Crystal & System & Theory & Remark & Potential energy change ΔV at 1.2 fs along the trajectory [eV] & Potential energy change ΔV at 7.1 fs along the trajectory [eV] & Potential energy change ΔV at 13 fs along the trajectory [eV] & Potential energy change ΔV at 19 fs along the trajectory [eV] & Potential energy change ΔV at 25.1 fs along the trajectory [eV] & Potential energy change ΔV at 32 fs along the trajectory [eV] \\
\hline
aminated m-HfO2(001) with 3.8 NH2 and 3.8 OH per nm², all in bridging positions & one impact of a neutral 25 eV Ar atom, θi = 0°, aimed at a spot 0.1 Å from the highest-lying Hf atom, trajectory line 1.90 Å from H lying 1.2 Å above the top and 1.82 Å from N lying 0.4 Å above the top, T = 0 K, depth counted down from the host's highest atom, negative above it & r²SCAN molecular dynamics & one trajectory, not a mean & -0.02 & 0.04 & 0.52 & 2.11 & 7.15 & 18.98 \\